First-principles data

Within r2SCAN, Hf₂AlGe₃ (Amm2, orthorhombic) is found to have a volume-normalized absorption cross section of a small nanosphere in water (400–700 nm) of 9.4 μm²/μm³ and a volume-normalized absorption cross section of a small nanosphere in water (700–1350 nm) of 4.7 μm²/μm³.

Within r2SCAN, Ti₂TaW₆ (C2/m, monoclinic) is found to have a volume-normalized absorption cross section of a small nanosphere in water (400–700 nm) of 12 μm²/μm³ and a volume-normalized absorption cross section of a small nanosphere in water (700–1350 nm) of 4.1 μm²/μm³.